Calculated properties

When Ga1 In1 Se2 (space group P4/mmm) is calculated with GGA-PBEsol, the density of states within about 0.2 eV of the Fermi level is 0.393 states/eV per atom, the mean Fermi velocity is 8.023 10⁵ m/s, the shear modulus (Hill average) is 21.61 GPa, the Young's modulus (Hill average) is 58.19 GPa, the elastic constant C11 is 91.91 GPa and the elastic constant C12 is 55.43 GPa.
We ran r²SCAN+D3(BJ) on GeGa2Te4 (space group R-3m) and found that its density of states within about 0.2 eV of the Fermi level is 0.423 states/eV per atom.
We ran r²SCAN on LiTiO2 (space group R-3m) (on the lattice of LiAlO2) and found that its density of states within about 0.2 eV of the Fermi level is 0.340 states/eV per atom and its mean Fermi velocity is 4.420 10⁵ m/s.
When tetragonal rutile vanadium dioxide is calculated with GGA-PBE, the density of states within about 0.2 eV of the Fermi level is 0.509 states/eV per atom, the spin polarisation near the Fermi level is 96.29 % and the largest spin moment on one atom is 0.833 μB.
We ran MS2 on Au2Sb (space group P4/nmm) and found that its density of states within about 0.2 eV of the Fermi level is 0.440 states/eV per atom.
When Co2 Fe2 Mn1 (space group Fmmm) ((001) biaxial strain, ε = +1.5%) is calculated with GGA-PBEsol, the density of states within about 0.2 eV of the Fermi level is 1.223 states/eV per atom, the spin polarisation near the Fermi level is 5.24 %, the largest spin moment on one atom is 2.409 μB and the mean in-plane stress, positive in tension is 4.990 GPa.
When A15 Ta3Si (space group Pm-3n) is calculated with GGA-PBEsol, the density of states within about 0.2 eV of the Fermi level is 1.079 states/eV per atom.
When Al1 Ga1 N1 P1 (space group P-6m2) is calculated with WC (remark: doubtful), the density of states within about 0.2 eV of the Fermi level is 0.083 states/eV per atom.
When Ge3 Ni2 (space group P-3m1) is calculated with GGA-PBE, the density of states within about 0.2 eV of the Fermi level is 0.548 states/eV per atom, the Drude plasma energy (mean over directions) is 6.470 eV, the Drude plasma energy (in the basal plane) is 6.398 eV, the Drude plasma energy (along c) is 6.611 eV, the resistivity times mean free path, ρλ (mean over directions) is 8.300 10⁻¹⁶ Ω m² and the resistivity times mean free path, ρλ (in the basal plane) is 8.495 10⁻¹⁶ Ω m².
We ran LAK on IrPt2NiSi2 (space group R-3m) and found that its density of states within about 0.2 eV of the Fermi level is 0.561 states/eV per atom.
When HfTiN (space group Cmmm) (-0.5% uniaxial strain along [100]) is calculated with GGA-PBEsol, the density of states within about 0.2 eV of the Fermi level is 0.452 states/eV per atom, the energy relative to the unstrained cell is 0.393 meV/atom and the uniaxial stress, positive in tension is -1.770 GPa.
We ran GGA-PBEsol on Au1 Pt1 (space group P4/mmm) ((110) biaxial strain, ε = -1%) and found that its density of states within about 0.2 eV of the Fermi level is 0.844 states/eV per atom, its mean Fermi velocity is 4.835 10⁵ m/s, its energy relative to the unstrained cell is 1.257 meV/atom and its mean in-plane stress, positive in tension is -1.335 GPa.